First-principles data

formula  symmetry  method  Bader partial charge averaged over Sn sites [e]  Bader partial charge averaged over C sites [e]  Bader partial charge averaged over N sites [e]  Bader partial charge averaged over H sites [e]  Bader partial charge averaged over Cl sites [e]
C10H14Cl6N4Sn  No. 2  r2SCAN+rVV10  2.15  0.31  -1.33  0.27  -0.64